First-principles data

r2SCAN meta-GGA run on CaAl2O4 in P21/c finished: magnetization M = 0.00 μ_B/atom
revTPSS run on CoCu3Ga6 in P3m1 finished: magnetization M = 0.00 μ_B/atom
r2SCAN meta-GGA run on trigonal Sc2N in P-3m1 finished: magnetization M = 0.00 μ_B/atom
r2SCAN+rVV10 run on eta-Ti3Zn3O finished: magnetization M = 0.00 μ_B/atom
r2SCAN+rVV10 run on tetragonal Ca2PtN2 in I4/mmm finished: magnetization M = 0.00 μ_B/atom
r2SCAN+U run on rhombohedral LiTi2V3O8 in R-3m (remark: the magnetic order is undecided) finished: magnetization M = 0.15 μ_B/atom
revTPSS run on orthorhombic BaCu3Si2 in Cmcm finished: magnetization M = 0.00 μ_B/atom
r2SCAN meta-GGA run on Cu16Zn8Sn7WS32 in I-4 (remark: the magnetic order is undecided) finished: magnetization M = 0.03 μ_B/atom
r2SCAN meta-GGA run on cubic beryllium telluride in F-43m finished: magnetization M = 0.00 μ_B/atom
r2SCAN meta-GGA run on tetragonal Rh3SnB in P4/mbm finished: magnetization M = 0.00 μ_B/atom
r2SCAN meta-GGA run on LaPd4As2 in P42/mnm finished: magnetization M = 0.00 μ_B/atom
r2SCAN meta-GGA run on tetragonal Fe4Pt in I4/m finished: magnetization M = 2.38 μ_B/atom
HSE06 hybrid DFT run on cubic BiRhS in P213 finished: magnetization M = 0.00 μ_B/atom
r2SCAN meta-GGA run on trigonal AgIn11(PF6)12 in P-3m1 finished: magnetization M = 0.00 μ_B/atom
r2SCAN+rVV10 run on tetragonal AgBiOTe in P4/nmm finished: magnetization M = 0.00 μ_B/atom
rev-vdW-DF2 run on orthorhombic PdTe4 in Pmna finished: magnetization M = 0.00 μ_B/atom
DFT (PBEsol) run on cubic La4As3 in I-43d finished: magnetization M = 0.00 μ_B/atom
r2SCAN+rVV10 run on tetragonal AgAu4 in I4/m finished: magnetization M = 0.00 μ_B/atom
r2SCAN+D4 run on rhombohedral Sb8Te9 in R-3m finished: magnetization M = 0.00 μ_B/atom
r2SCAN+rVV10 run on CuC2N3H2 in P-1 finished: magnetization M = 0.00 μ_B/atom
DFT (PBEsol) run on Sr23BeHf4O32 in Cm finished: magnetization M = 0.00 μ_B/atom
r2SCAN meta-GGA run on Mn2FeGaN in C2/m finished: magnetization M = 0.00 μ_B/atom
r2SCAN meta-GGA run on monoclinic Th3Sn2N2 in C2/m finished: magnetization M = 0.00 μ_B/atom
r2SCAN+rVV10 run on rhombohedral mercuric hexafluorosilicate in R-3 finished: magnetization M = 0.00 μ_B/atom